Calculated properties

Task: estimate the rev-vdW-DF2 result for CH$_{3}$CH$_{2}$OH_ad on the iridium (111) facet already bearing Cp ligands at a surface density of 1.9 nm⁻² (slab cell with a surface area of 1.61 nm²) (remark: the layer has a lower arrangement that the search missed).
Answer: longest C-H bond length in the adsorbate 1.11 Å, r(C–C) within the adsorbate 1.51 Å, r(C–O) within the adsorbate 1.45 Å and r(O–H) within the adsorbate 0.99 Å

Q: What does rev-vdW-DF2 give for CH$_{3}$CH$_{2}$OH_ad on the rhodium (111) facet already bearing Cp ligands at a surface density of 1.9 nm⁻² (slab cell with a surface area of 1.57 nm²)?
A: The longest C-H bond length in the adsorbate is 1.11 Å, the r(C–C) within the adsorbate is 1.51 Å, the r(C–O) within the adsorbate is 1.45 Å and the r(O–H) within the adsorbate is 0.99 Å.